Simulation summary

formula & space group & method & volume [Å³ per atom] \\
\hline
Mg$_{2}$Sb$_{2}$S$_{4}$BrCl & Cm & vdW-DF3-opt1 & 22 \\
BeCdSi$_{2}$As$_{4}$ & I-4 & PBEsol & 21 \\
Rb$_{2}$TlPO$_{4}$ & Imm2 & mBEEF & 20 \\
KTaAs2 & I-42d & r2SCAN+SOC & 34 \\